Computed values

crystal, symmetry, system, method, remark, result
substrate-free film of 10 cation layers cut parallel to (001) from crystalline GeO2 of the α-PbO2 structure type (Pbcn), -, "indexed on a 4.3 × 5.3 × 4.8 Å cell, bare", r2SCAN+rVV10, not checked against measurements, "in-plane surface stress τ in the direction of the 4.30 Å cell vector (positive in tension) -3.31 N/m; τ⊥ (surface stress normal to the 4.30 Å cell edge, tension positive) -2.74 N/m; unsigned shear surface stress along the cell's 4.30 Å side 0.00 N/m"
"Mo(110) surface, no adsorbates or surface termination groups", -, "reaction Ti(NMe2)4 → Ti(NMe2)3* + NMe2* (dissociative adsorption), 1.12 nm² cell", rev-vdW-DF2//r2SCAN+rVV10, not checked against measurements, "pre-reaction adsorption energy, negative when bound -3.10 eV; energy of reaction, from isolated reactants to product -2.73 eV; ΔE_rxn from the separated reactants to the product, at the most favourable site found -3.49 eV"
Os, P63/mmc, "free-standing 0.41 nm thick (11-20) film, 3 atomic layers, 300 K, current along [1-100]", RPBE on rescaled r2SCAN geometries, not checked against measurements; functionals differ widely on its moments, Sharvin conductance per unit width 5.36 G₀/nm; G_ballistic/A 1.00 ×10¹⁵ S/m²; ballistic conductance per unit area relative to bulk 0.896; conductivity relative to bulk at the same constant relaxation time 0.386
"Al2O3 (amorphous, 7.2 surface OH per nm²)", -, "F atom (bonded to W; one of 6 alike) of intact adsorbed WF6, coverage 0.90 per nm²", r2SCAN on r2SCAN+rVV10 geometries, "one small patch, and a learned potential made the glass; the surface is metastable, as it has a lower form; a bond of the surface opens; less sure, as electrons probably drifted into a level that the hole pulls down", "Bader atomic charge q(F) in the core-hole final state, hole charge counted 0.06 e; ΔN_Bader of the adsorbate (core-hole state minus ground state, overestimates charge transfer) 0.20"
wurtzite AlN containing 33.3 at.% lutetium relative to total cations, -, "(0001) film at +1% biaxial strain, one quasi-random Al32Lu16N48 cell", r2SCAN+rVV10, not checked against measurements, vL along c at constant D 6.57 km s⁻¹
"ZrO2(-111) (monoclinic, hydroxylated, 4.5 bridging OH/nm²)", -, "band of the bend of OH bonded to two Zr (the highest in wavenumber of 4 such; one mode per cell) at the reacting site after the step O-H* + MoO2Cl2 → O-MoO2Cl* + HCl, 1.3 nm² cell", PBEsol, not checked against measurements; the product may have lower forms, IR intensity per cell with the field normal to the surface 0.0 km/mol
adsorbed gold cluster of 3 atoms on clean MgO(100), -, "lowest form found, unreacted with the surface", r2SCAN+rVV10, this method missed its lab check, binding energy per atom relative to isolated adatoms (positive = bound) 0.81 eV; E_(N−1) + E1 − EN (adsorbed clusters and isolated adatom) 0.69 eV; ΔE per atom relative to bulk metal 1.66 eV; binding energy per atom relative to free atoms (positive = bound) 2.16 eV
alpha-quartz SiO2, P3221, "As on Si's site next to C on Si's site, charge 0, spin 1/2, about C1 symmetry, nucleus: O with 1 Si at 1.62 Å and 1 As at 1.73 Å, 1.73 Å from the atom with the most spin, the higher in isotropic coupling's size of 2 such", r2SCAN on HSE06 geometries, this charge is never the stable one, ¹⁷O CQ -7.76 MHz; N↑ − N↓ in the atom's Voronoi cell 0.045 electrons
non-crystalline In–Ga–Zn oxide with [In]:[Ga]:[Zn] = 5:1:6, -, "O atom (bonded to 3 In and 1 Zn; to 3 In without the defect; 2.60 Å from the defect) at interstitial H (charge -1; as H on metal; nearest metals In at 1.9 Å, In at 2.0 Å, In at 2.2 Å, Zn at 2.9 Å and In at 3.5 Å)", HSE06 on r2SCAN geometries, such values missed their lab check; a learned potential made the glass; usually not the lowest form at this charge; includes a lasting rearrangement of the glass, C_Q(¹⁷O) 1.85 MHz
gaseous SiCpF3, -, name: (cyclopentadienyl)trifluorosilane, PBE0-D3(BJ)//ωB97X-D3(BJ), not checked against measurements, vertical IP 8.92 eV; adiabatic ionisation potential (AIP) 8.55 eV
2H-WSe2, P63/mmc, C on W's site, DD-RSH-CAM, a charge may not be stable, max. stable charge state q 1 e; lowest stable defect charge state -2 e
tetragonal W2N, I41/amd, "randomly distributed Si_W substitutional defects, 3.1 per 100 lattice sites, or 5% of the W sites", r2SCAN on PBEsol geometries, many defects may have changed form on relaxing, estimated relative weight of W states in the Fermi-level PDOS 93 %; estimated relative weight of N states in the Fermi-level PDOS 7 %; estimated relative weight of Si states in the Fermi-level PDOS 1 %
dissociation of SiFI⁻ into SiF⁻ and I in the gas phase, -, -, ωB97M-V//ωB97X-D3(BJ), not checked against measurements, dissociation energy at 0 K 3.41 eV
surface reaction Ta(CH3C(CH2)CH3)(CH3)3Cl(ads) → Ta(CH3)3Cl(ads) + CH3C(CH2)CH3(ads) on Al-terminated Al3Ta(110), -, -, harmonic transition-state theory on RPBE//rev-vdW-DF2, -, "log10 of the forward rate coefficient in s⁻¹ at 200 °C 11.3; log10 of the forward rate coefficient in s⁻¹ at 300 °C 11.7; log10 of the forward rate coefficient in s⁻¹ at 400 °C 11.9; common logarithm of the rate constant of the back reaction in s⁻¹ per site, at 300 °C and unit coverages -3.7"
O on B's site beside a vacancy of N in free-standing monolayer h-BN, -, -, rev-vdW-DF2, the electrons may not be bound; an unsure charge correction; such values missed their lab check, (1-/2-) level relative to the valence band maximum 5.62 eV; (-1/-2) charge transition level relative to the vacuum level -0.36 eV
"Ca-terminated CrB-type CaSi(010) with a flat, clean surface", -, "cut with its top layer 0.75 Å above the next (Si) layer, primitive surface cell", PBEsol + Boltzmann transport, the same calculation in r2SCAN missed its lab check on pure metals, "1 − p, with p the Fuchs specularity parameter (0 for specular reflection) 0.025; dρ/d(1/t) per surface in the thick-film limit, averaged over transport directions 0.66 μΩ cm nm; resistivity size-effect coefficient per surface, Δρ × t, thick-film limit, transport along [001] 0.92 μΩ cm nm; resistivity size-effect coefficient per surface, Δρ × t, thick-film limit, transport along [100] 0.40 μΩ cm nm; 1 - p, unrelaxed (0 for a specular surface) 0.027; (ρ_film − ρ0)·t/2 for a thick film with two identical, totally diffuse surfaces 26.29 μΩ cm nm"